{"formula": "LiAuO2", "sg": "I4122, No. 98", "xc": "DFT-r2SCAN", "Au NQCC (absolute value) [MHz]": 338, "highest NQR transition frequency for Au [MHz]": 173}
{"formula": "K6OCl3", "sg": "R-3c", "xc": "r²SCAN+rVV10", "O NQCC (absolute value) [MHz]": 0.232, "highest NQR transition frequency for O [MHz]": 0.070, "Vzz at the Cl nucleus [×10²¹ V/m²]": -0.63, "EFG asymmetry parameter η at the Cl site": 0.16, "Cl NQCC (absolute value) [MHz]": 1.24, "highest NQR transition frequency for Cl [MHz]": 0.625}
{"formula": "BaAuZn11", "sg": "C2/m, No. 12", "xc": "DFT-r2SCAN", "Au NQCC (absolute value) [MHz]": 52.3, "highest NQR transition frequency for Au [MHz]": 26.2}
{"formula": "La2Ir", "sg": "P-3m1, No. 164", "xc": "r²SCAN+rVV10", "Ir NQCC (absolute value) [MHz]": 42.7, "highest NQR transition frequency for Ir [MHz]": 21.3}